DFT results

When Y3Ni3Sn (space group Cmcm) is calculated with MACE-MPA-0 (machine-learned potential) (remark: without LO-TO splitting), the maximum zone-center phonon frequency (no LO-TO splitting) is 206 1/cm.

We ran SevenNet-l3i5 (machine-learned potential) on trigonal BaF6InV (space group P312, no. 149) (remark: without LO-TO splitting) and found that its maximum zone-center phonon frequency (no LO-TO splitting) is 443 1/cm.

We ran PET-MAD-S 1.6+D3(BJ) (machine-learned potential) on trigonal Hf3PtS8 (space group P-3m1, no. 164) (remark: without LO-TO splitting) and found that its maximum zone-center phonon frequency (no LO-TO splitting) is 338 1/cm.

When tetragonal Co8Cr (space group I4/mmm, no. 139) is calculated with PET-OMat-S (machine-learned potential) (remark: without LO-TO splitting), the maximum zone-center phonon frequency (no LO-TO splitting) is 239 1/cm.

When tetragonal CoFe3NiPt (space group P4mm, no. 99) is calculated with PET-OMat-S (machine-learned potential) (remark: without LO-TO splitting), the maximum zone-center phonon frequency (no LO-TO splitting) is 249 1/cm.

When orthorhombic N3OSc2Ta (space group Immm, no. 71) is calculated with HSE06 hybrid DFT (remark: without LO-TO splitting), the maximum zone-center phonon frequency (no LO-TO splitting) is 847 1/cm.

When trigonal GeSi5Sn6 (space group P3m1, no. 156) is calculated with PET-MAD-S 1.6 (machine-learned potential) (remark: without LO-TO splitting), the maximum zone-center phonon frequency (no LO-TO splitting) is 459 1/cm.

When cubic CGe7 (space group P-43m, no. 215) is calculated with DFT (PBEsol) (remark: without LO-TO splitting), the maximum zone-center phonon frequency (no LO-TO splitting) is 504 1/cm.

We ran PET-OMAD-S (machine-learned potential) on trigonal As4Ga3In3P2 (space group P3m1, no. 156) (remark: without LO-TO splitting) and found that its maximum zone-center phonon frequency (no LO-TO splitting) is 345 1/cm.

When trigonal Al3AsBP3 (space group P3m1, no. 156) is calculated with MACE-MPA-0 (machine-learned potential) (remark: without LO-TO splitting), the maximum zone-center phonon frequency (no LO-TO splitting) is 519 1/cm.

We ran MACE-MPA-0 (machine-learned potential) on trigonal O8ScSe2Tl (space group P-3m1, no. 164) (remark: without LO-TO splitting) and found that its maximum zone-center phonon frequency (no LO-TO splitting) is 904 1/cm.

When tetragonal ordered Cs1.5Na0.5S (space group P-4m2, no. 115) is calculated with PET-OMat-S (machine-learned potential) (remark: without LO-TO splitting), the maximum zone-center phonon frequency (no LO-TO splitting) is 168 1/cm.

When tetragonal CuLu2O4 (space group I4/mmm, no. 139) is calculated with DFT (PBEsol) (remark: without LO-TO splitting), the maximum zone-center phonon frequency (no LO-TO splitting) is 641 1/cm.

We ran rev-vdW-DF2 on cubic Ta5W3 (space group Im-3m, no. 229) (remark: without LO-TO splitting) and found that its maximum zone-center phonon frequency (no LO-TO splitting) is 194 1/cm.

When tetragonal CuPdTi4 (space group I422, no. 97) is calculated with PET-OMat-S (machine-learned potential) (remark: without LO-TO splitting), the maximum zone-center phonon frequency (no LO-TO splitting) is 311 1/cm.

We ran vdW-DF-cx on TaPdCuIn (space group F-43m) (remark: without LO-TO splitting) and found that its maximum zone-center phonon frequency (no LO-TO splitting) is 183 1/cm.